crystal & symmetry & method & remark & formation energy from the elements [eV per atom] \\
\hline
hexagonal Nb$_{2}$AgB$_{6}$ & P6/mmm & LDA & - & -0.3 \\
monoclinic CdPbCaO$_{2}$ICl & Cm & MACE-MPA-0+D3(BJ) (machine-learned potential) & - & -1.8 \\
monoclinic Al$_{4}$ScY$_{3}$Ge$_{4}$ & Cm & PET-MAD-S 1.6 (machine-learned potential) & - & -0.7 \\
monoclinic TlLa$_{2}$O$_{4}$F & C2/m & LDA & doubtful: it includes the strain energy of another functional's geometry & -3.0 \\
hexagonal Ti$_{3}$WC$_{4}$ & P$\bar{6}$m2 & PET-OMAD-S (machine-learned potential) & - & -0.2 \\
tetragonal ZnNi$_{2}$Au & I$\bar{4}$m2 & r2SCAN & - & -0.1 \\
Cu3AuZn4 & P4/mmm & PBEsol & - & -0.1 \\
cubic NbTa$_{3}$K$_{4}$O$_{12}$ & Im$\bar{3}$m & r²SCAN+D3(BJ) & - & -2.9 \\
orthorhombic InLi$_{4}$La & Cmmm & PET-OMAD-S (machine-learned potential) & - & -0.1 \\
Al5Sb2As3 & Cm & AM05 & doubtful: it includes the strain energy of another functional's geometry & -0.3 \\
tetragonal Hg$_{4}$SSe$_{2}$Te & P$\bar{4}$m2 & HSE06 & - & -0.3 \\
tetragonal Pt$_{5}$ZrSb & P4/mmm & AM05 & - & -0.7 \\
monoclinic B$_{2}$Cl$_{3}$I$_{3}$ & Pm & r²SCAN+D3(BJ) & - & -0.7 \\
trigonal WNaCsCl$_{6}$ & P312 & r²SCAN+rVV10 & - & -1.5 \\
monoclinic GaInSe$_{2}$ & Cm & rev-vdW-DF2 & - & -0.5 \\
orthorhombic Sn$_{2}$ZnO$_{5}$ & Cmcm & HSE06 & - & -1.6 \\